Computed values

| compound | space group | method | remark | ΔEf [eV/atom] |
|---|---|---|---|---|
| NiSe6I2 | P-1 | MS1 | doubtful: it includes the strain energy of another functional's geometry | -0.06 |